DFT results

compound; space group; case; method; remark; result
hexagonal germanium dioxide(0001); -; 9.4 Å thick layer; PBEsol; doubtful: it includes the strain energy of another functional's geometry; surface formation energy 1.06 J/m²
InAu₃; Fmmm; -; r2SCAN; -; calculated band-gap energy 0.00 eV
Pt6CoPdSi8; Pm; -; SevenNet-0 (machine-learned potential); -; heat of formation -0.65 eV/atom
AlIn₃Sc₂N₆; Pm; V_N⁰ (next to 2 Al, 3 In and 1 Sc), 24-atom simulation cell, with respect to the elemental phases; WC; doubtful: it includes the strain energy of another functional's geometry; energy of formation 2.86 eV